Task: estimate the r2SCAN meta-GGA result for Cd4ZnO5 [I-4, tetragonal].
Answer: modulus of rigidity 19 GPa and Young's modulus 55 GPa

Q: What does r2SCAN+rVV10 give for RbInTe2 [I4/mcm, tetragonal]?
A: The modulus of rigidity is 13 GPa and the Young's modulus is 33 GPa.